Computed values

α-quartz SiO2 (P3221), Ge on Si's site next to interstitial H, net spin 1 μB at charge 0 and 0 μB at charge -1 / DD-r2SCAN (remark: it has rearranged away from the named sites; one charge is never the lowest (negative U)) / mass-weighted displacement ΔQ between the charge states (0/-1): 5.21 amu^½ Å / largest displacement of an atom between the charge states (0/-1): 0.53 Å
an O vacancy with added N near the interface of amorphous SiO2 on amorphous InGaZnO4 (model 2), 0.5 Å into the amorphous InGaZnO4 from interface 2 / HISS (remark: one site in one model; the defect moves or rebonds away from this site; a lower structure may be missing; includes a wider rearrangement of the stack; an unsure charge correction; not checked against measurements) / binding energy (positive if bound) relative to a free N atom (Fermi level at the VBM of amorphous InGaZnO4): 5.19 eV
the transition state of the gas-phase silylation Mo(CH2CHCH2)4 + Si2H6 → Mo(CH2CHCH2)3(SiH3) + SiH3CH2CHCH2, singlet path / ωB97X-D3(BJ) / Mo-C distance (breaking bond): 2.56 Å / Mo-C Mayer bond order (breaking bond): 0.41 / Si-Si distance (breaking bond): 2.78 Å / Si-Si Mayer bond order (breaking bond): 0.22 / Mo-Si distance (forming bond): 2.66 Å / Mo-Si Mayer bond order (forming bond): 0.68
product complex of the gas-phase abstraction Pt(CH3)2(cod) + F → Pt(cyclo[CH2CH2CHCHCH2CHCHCH])(CH3)2 + HF, doublet; cod: 1,5-cyclooctadiene / ωB97X-D3(BJ) / C-H distance (bond that the reaction breaks): 2.94 Å / C-H Mayer bond order (bond that the reaction breaks): 0.00 / F-H distance (bond that the reaction forms): 0.95 Å / F-H Mayer bond order (bond that the reaction forms): 0.85
w-AlN, Pd-on-Al substitution (Pd_Al), Q = -2, S = 1/2, point group ~Cs / DFT-HSE06 / net spin on all the Al atoms: 0.03 electrons / net spin on all the N atoms: 0.26 electrons / net spin on all the Pd atoms: 0.72 electrons
Ge atom dissolved interstitially in amorphous SiBCN with 8% H content, charge state 0, averaged over the lowest-energy site in each cell / r2SCAN+rVV10 on r2SCAN geometries (remark: not checked against measurements; the glass is a bond-switching model; the guest binds to a flaw of the glass in some cells; the glass settled further in some cells) / solution energy (against bulk Ge): -0.42 eV / solution energy (against a free Ge atom): -4.48 eV
BMe3 adsorbed on bare monoclinic ZrO2(-111), non-dissociative adsorption, θ = 0.75 nm⁻² / r2SCAN+rVV10 / net Bader charge on the adsorbate: 0.02 e / vacuum level shift on adsorption: -0.10 eV
amorphous In-Zn mixed oxide with a molar In-to-Zn ratio of 1:2, H atom (neighbours Zn at 1.83 Å (which has 4 O), In at 1.89 Å (5 O), In at 2.28 Å (5 O); nearest O at 2.41 and 2.48 Å) at interstitial H (charge -1; as H on metal; nearest metals Zn at 1.8 Å, In at 1.9 Å, In at 2.3 Å, Zn at 2.8 Å and Zn at 3.2 Å) / LAK on r2SCAN geometries (remark: such values missed their lab check, which had only other elements; a learned potential made the glass; usually not the lowest form at this charge; includes a lasting rearrangement of the glass) / quadrupole coupling C_Q of ²H: -0.037 MHz / field-gradient asymmetry η: 0.30
antipolar Pbca ZrO2:Al (Al on 12.5% of cation sites, compensating O vacancies on 3.12% of O sites), adjacent cation planes normal to b of the polar phase filled with dopant in turn, relaxed lattice, Zr28Al4O62 simulation cell / HSE06 on r2SCAN+rVV10 geometries (remark: not checked against measurements; the polar phase is strongly distorted) / highest filled level relative to the polar Pca21 phase's (aligned at the anions): 0.09 eV / lowest empty level relative to the polar Pca21 phase's (aligned at the anions): -0.03 eV
amorphous 10:1:1 indium-gallium-zinc oxide, O atom (bonded to 4 In at 2.11 to 2.46 Å), quenched sample no. 7, free of defects / DFT-r2SCAN (remark: such values missed their lab check; a learned potential made the glass) / quadrupole coupling C_Q of ¹⁷O: 1.73 MHz / field-gradient asymmetry η: 0.62
Nb4N3 (I4/mmm), Ga diffusing by the vacancy mechanism, Nb sublattice, paired with V_Nb, rich limits at the elemental references or the onset of spontaneous vacancy formation, other compounds not considered / optB86b-vdW on r2SCAN geometries (remark: the same calculation in r2SCAN missed its lab check; diffusion in real samples may be far faster) / activation energy of diffusion with equilibrium vacancies (Nb-rich): 5.22 eV / activation energy of diffusion with equilibrium vacancies (N-rich): 3.21 eV
BAs (F-43m) with Mg replacing 1.56% of the B atoms (5.7×10²⁰ cm⁻³), periodic charge-neutral doping, pristine r2SCAN lattice constants, SOC not included / LAK on r2SCAN geometries (remark: the same calculation in HSE06 missed its lab check) / calculated change in the band gap (undoped host with as many holes in jellium): 0.009 eV / optical effective mass (undoped host with as many holes in jellium): 0.338 m_e / unscreened plasma energy (undoped host with as many holes in jellium): 1.53 eV
MgZn3Se4 (P-43m), Ru-on-Zn substitution (Ru_Zn), chemically ordered alloy / DD-RSH-CAM / zero phonon line (electron capture at charge +1): 2.47 eV / relaxation energy (electron capture at charge +1): 0.26 eV / mean phonon energy (electron capture at charge +1): 28 meV / lower bound on the Huang Rhys factor (electron capture at charge +1): 9.4 / classical barrier to nonradiative capture (electron capture at charge +1): 4.69 eV / emission peak if radiative (electron capture at charge +1): 2.21 eV
TiO2(001) (anatase, hydroxylated, terminal OH at 4.7 nm⁻²), Xe atom (no bond to the surface) of reacted XeF2 (split into Xe (with no bond to the surface) and 2 × F (on Ti)), adsorbed at an areal density of 0.78/nm² / r2SCAN+rVV10 (remark: the real surface's full reconstruction is left out; other products may be lower) / height above the adsorbate-free surface's top heavy atom: 2.1 Å
P_W in a-Ta40W35Si25, site average / DFT-r2SCAN (remark: not checked against measurements; a learned potential made the glass; only 1 site gave a value; sites were chosen for an easy hop of the host's atom) / binding energy to a neighbouring W vacancy (positive if they attract): 0.55 eV / activation energy of the vacancy hop relative to W's own (barrier difference less binding): -1.73 eV
amorphous 2:1:3 indium-gallium-zinc oxide, O atom (bonded to 1 In, 1 Ga and 2 Zn; 2.88 Å from the defect) at an O vacancy (charge 0; the missing O was bonded to 1 In, 1 Ga and 1 Zn; nearest metals Ga at 1.7 Å, Zn at 1.7 Å, In at 2.2 Å, In at 3.0 Å and Zn at 3.3 Å) / HSE06 on r2SCAN geometries (remark: such values missed their lab check; a learned potential made the glass) / quadrupole coupling C_Q of ¹⁷O: -1.47 MHz
amorphous In2O3, In atom (bonded to 6 O; 2.63 Å from the defect) at interstitial H (charge -1; as a hydroxyl; nearest metals In at 2.4 Å, In at 2.6 Å, In at 2.6 Å, In at 2.9 Å and In at 2.9 Å) / LAK on r2SCAN geometries (remark: such values missed their lab check, which had only other elements; a learned potential made the glass; it may ionize in a larger cell; metals trap two of the electrons, and in HSE06 such forms are almost never as stable as charge +1; includes a lasting rearrangement of the glass) / quadrupole coupling C_Q of ¹¹⁵In: -319 MHz
pristine titanium (0001) substrate, surface Ti atom (bonded to H and 9 Ti, and to O of the adsorbate; level with the adsorbate-free surface's top heavy atom) beside reacted MeOH (split into CH3O (on Ti) and H (on Ti)), adsorbed at an areal density of 0.84/nm² / PBEsol ΔSCF on r2SCAN+rVV10 geometries (remark: its lab check passed, but had no case like this; other products may be lower) / core-level Ti 2p3/2 binding energy (from the Fermi level, calibrated to one measured line): 453.84 eV / core-level Ti 2p3/2 binding-energy shift (relative to the substrate's own line): 0.11 eV
reconstructed a-InGaZnO4 surface with OH, where Cl has displaced OH at 5.2 per square nanometre, recoil ejection of GaCl from the surface, kick along the outward normal to the group GaCl as a whole with ligands that it shared with its neighbours, which has 3 Ga-O and 1 Cl-In bonds to the surface and whose Ga lies 3.27 Å below the highest atom, 1.16 nm² cell at 0 K, one trajectory after a recoil of 15.49 eV / r2SCAN molecular dynamics (remark: a learned potential made the glass) / magnetic moment within the GaCl's atomic spheres (at 10.3 fs): 0.00 μB / magnetic moment within the GaCl's atomic spheres (at 20.8 fs): 0.00 μB / magnetic moment within the GaCl's atomic spheres (at 32.8 fs): 0.26 μB / magnetic moment within the GaCl's atomic spheres (at 46.3 fs): 0.54 μB / magnetic moment within the GaCl's atomic spheres (at 61.3 fs): 0.55 μB / magnetic moment within the GaCl's atomic spheres (at 79.3 fs): 0.54 μB
gas-phase reaction VOCl3 + CH3OH → VO(CH3O)Cl2 + HCl / ωB97X-D3(BJ) / V-O distance (new bond in the first product): 1.71 Å / V-O Mayer bond order (new bond in the first product): 1.15 / Hirshfeld charge on the V in the first product: 0.51 e / H-Cl distance (new bond in the second product): 1.28 Å / H-Cl Mayer bond order (new bond in the second product): 0.99
reaction ScCp2Cl(g) + 5/14 Si3H8(g) → ScSi(s) + 2 CpH(g) + 1/14 SiCl2(g) + 6/7 HCl(g) / rev-vdW-DF2 (remark: this method missed its lab check, putting depositions too far uphill) / electronic reaction energy: 2.34 eV / reaction free energy with each gas at 1 bar (200 °C): 1.40 eV / reaction free energy with each gas at 1 bar (300 °C): 1.19 eV / reaction free energy with each gas at 1 bar (400 °C): 1.00 eV
initially bare bixbyite Y2O3(111) after replacing 3.1 O per nm² with S, A = 1.94 nm² per surface cell / HSE06//r2SCAN+rVV10 / highest occupied level of the slab's upper half (relative to vacuum): -6.88 eV / lowest unoccupied level of the slab's upper half (relative to vacuum): -3.25 eV
Si–O bond-breaking step in the wet etching of SiO2 (modeled by the Si(OSiH3)2(OH)-OH cluster) by aqueous HO2⁻ with retention of the etchant's O–O bond, with 3 extra explicit water molecules and 1 M etchant, via an associative route / ωB97M-V/SMD//B3LYP-D4 (remark: this method missed its lab check) / Gibbs energy barrier at 25 °C (largest rise from the reactants or any minimum reached first): 66.7 kJ/mol / log10 of the Eyring rate per bond in s⁻¹ (25 °C, 1 mol/L of etchant): 1.1 / log10 of the second-order Eyring rate constant per bond in L mol⁻¹ s⁻¹ (25 °C, dilute limit): 4.2
zinc-blende GaP (F-43m), interstitial P, net spin 1 μB at charge 0 and 0 μB at charge -1 / DFT-r2SCAN (remark: such values missed their lab check) / emission width at 0 K (hole capture at charge -1): 0.12 eV
Al(CH3)2 on dmap-precovered (2.2 nm⁻²) Al-terminated θ-CuAl2(001), 1.83 nm² cell, dmap: 1-dimethylamino-2-propoxide / r2SCAN+rVV10//rev-vdW-DF2 (remark: the same calculation in rev-vdW-DF2 missed its lab check on clean surfaces; the surface itself rearranges) / formation energy (against Al(s), CH4(g) and H2(g)): 0.94 eV
aniline adsorbed on zinc-blende ZnS(110), with one H2S for each top Zn, a third of them split into SH and H, coverage 0.82 per nm², reacted: its N on 1 Zn, H2S came loose from the slab, and in the surface 1 S-Zn bond opened / RPBE-D3//r2SCAN+rVV10 (remark: not checked against measurements; other products may be lower) / reactive adsorption energy from the gas (negative if exothermic): -0.78 eV
clean (010) surface of β-Ga2O3, C atom (in C2H6N; bonded to 3 H and N; C-N 1.46 Å) of reacted SiH(NMe2)3 (split into C4H12N2Si (on Ga and O), H (on Ga) and C2H6N (on Ga)), adsorbed at an areal density of 0.73/nm² / PBEsol ΔSCF on r2SCAN+rVV10 geometries (remark: not checked against measurements; the surface is metastable, as it has a lower form; other products may be lower) / core-level C 1s binding-energy shift (relative to C bonded to 3 H and N in gaseous SiH(NMe2)3): -0.58 eV
amorphous 1:3:2 indium-gallium-zinc oxide, O atom (bonded to 1 Ga and 3 Zn; 2.64 Å from the defect) at interstitial H (charge -1; as a hydroxyl; nearest metals Zn at 2.4 Å, Zn at 2.4 Å, Zn at 2.4 Å, Ga at 2.6 Å and In at 2.7 Å) / DFT-r2SCAN (remark: not checked against measurements; a learned potential made the glass; metals trap two of the electrons, and in HSE06 such forms are almost never as stable as charge +1; includes a lasting rearrangement of the glass; without the cell's charged background, about 0.2 eV higher per unit of positive charge; with the core hole its sign may differ) / initial-state O 1s binding-energy shift (relative to its element's mean in the defect-free film): -0.56 eV / initial-state O 1s binding-energy shift (relative to the same atom without the defect): -0.39 eV
supported Mg_4 cluster on bare θ-TaN(0001), Ta-terminated, lowest-energy 3D or upright configuration / DFT-PBEsol (remark: the heaped form may be barely stable, or a saddle) / shortest Mg-Mg distance within the cluster: 3.00 Å / shortest distance to a surface Ta atom: 2.89 Å / net Bader charge on the cluster: 2.44 e / net Hirshfeld spin moment on the cluster: 0.5 μB / adhesion energy against the free cluster frozen in this shape (positive if bound): 6.12 eV
gaseous dichlorodioxochromium (CrO2Cl2), Cl atom (bonded to Cr; one of 2 alike), isolated, in vacuum / all-electron r2SCAN ΔSCF on r2SCAN+rVV10 geometries / core-level Cl 2p3/2 binding-energy shift (relative to Cl bonded to H in gaseous HCl): -0.89 eV
pristine Ru(0001) slab, band of the O-C stretch of CH bonded to two C and O (mixed with the C-C stretch of CH3 bonded to C; rock of CH3 bonded to C; one mode per cell) at the reacting site after the step AlMe2(OiPr) → AlMe(OiPr)* + Me*, A_cell = 1.0 nm² / DFT-PBEsol (remark: the product may have lower forms) / mean length of the stretching bonds: 1.437 Å
the reaction Ni(EtCp)2* → Ni(EtCp)* + (EtCp)* on Ni/Si-terminated NiSi(111) precovered with 3.9 CH3 per nm², 1.54 nm² cell / harmonic transition-state theory on RPBE//rev-vdW-DF2 (remark: a lower path may have been missed; any barrier to entering the layer is left out; DFT didn't follow the whole path; may be too fast, as any rise to the separated fragments isn't counted) / log10 of the reaction probability per collision from the gas (300 °C, if the layer doesn't block it): -25.5